Computed values

transition-state theory on r2SCAN+rVV10 predicts that the reaction C (second layer) + Si (top layer) → C (top layer) + Si (second layer) (direct exchange between the top two layers; the two bonded atoms swap places directly, with no adatom or vacancy to help) on H-covered Si(001)-2×1, strained by −3.0% in its plane (2.22 nm² cell) (remark: not checked against measurements) has a log10(k/s⁻¹) at 400 °C of -10.9, a log10(k/s⁻¹) at 600 °C of -5.2, a log10(k/s⁻¹) at 800 °C of -1.7 and a log10(k/s⁻¹) at 1000 °C of 0.8.